DFT results

Li4Cl3Br [C2/m] | PET-OMat-S (machine-learned potential) | formation energy -1.88 eV per atom
GaNO4 [I-4, no. 82] | LDA (remark: doubtful: it includes the strain energy of another functional's geometry) | formation energy -0.92 eV per atom
Al4B2O [Cm, no. 8] | r2SCAN | formation energy -0.39 eV per atom
ordered Sc3Mg0.5Cd0.5C [Fm-3m, no. 225] | SCAN (remark: doubtful: it includes the strain energy of another functional's geometry) | formation energy -0.51 eV per atom
HfSnS2Se2 [P2/m, no. 10], two-dimensional crystal, 1L | LDA (remark: doubtful: it includes the strain energy of another functional's geometry) | formation energy -0.86 eV per atom
YAg3AuIn [R3m, no. 160] | LDA | formation energy -0.37 eV per atom
FeMoAs2 [Pmn21] | PBE | formation energy -0.17 eV per atom
ordered W0.5Mo0.5GeSi [P4mm, no. 99] | PET-OMat-S (machine-learned potential) | formation energy -0.18 eV per atom